DFT results

TaN in P63/mmc
functional: MACE-MPA-0 (machine-learned potential)
C44: 137.3 GPa
VRH Poisson's ratio: 0.287
longitudinal sound velocity v_l (polycrystalline): 6.124 km s⁻¹
speed of sound (shear waves, polycrystal): 3.345 km s⁻¹
θ_D from the mean sound velocity: 502.9 K

HfMoS2Te2 in P3m1, #156
functional: rev-vdW-DF2
mass density: 7.053 g/cm^3
average nearest-neighbor distance ⟨d_NN⟩: 2.596 Å
a: 3.492 Å
c lattice constant: 13.24 Å
Hf-site bond length averaged over the 6 nearest neighbours: 2.699 Å

BaK3 in Fm-3m
functional: PW91
remark: doubtful
average Fermi velocity: 4.513 10⁵ m/s

SbGa2AlN4 in P-42m, #111
functional: SevenNet-l3i5 (machine-learned potential)
softest optical mode frequency at q = 0 (negative if unstable): 126.0 cm^-1